Calculated properties

In4AlAsN2Sb2 (space group Cm) by HSEsol+SOC -> calculated electronic band gap 0.00 eV
ZnPt2ScSr (space group I-4m2, no. 119) by BEEF-vdW -> calculated electronic band gap 0.00 eV
CuCo3Ta2 (space group R-3m, no. 166), applied [0001]–[1-100] shear of +4.5% by SG4 -> calculated electronic band gap 0.00 eV
Zn4Se2STe (space group I-42m, no. 121) by r2SCAN+D4 -> calculated electronic band gap 1.93 eV